r2SCAN run on niobium carbide (NbC) [P6₃/mmc] finished: lowest zone-center optical phonon frequency (negative if imaginary) = 238.4 cm-1
PBE+D3(BJ) run on ordered Hf₀.₅Zr₀.₅Se₂ [C2/m], +2.25% [010]/[001] shear strain finished: lowest zone-center optical phonon frequency (negative if imaginary) = 58.71 cm-1
PBE run on Ga₂Se₂Te, freestanding sheet, fixed Sb₂Se₂Te cell finished: lowest zone-center optical phonon frequency (negative if imaginary) = -140.9 cm-1
PET-OMat-S (machine-learned potential) run on ordered HgS₀.₆Te₀.₄ [I-4m2] finished: lowest zone-center optical phonon frequency (negative if imaginary) = 16.44 cm-1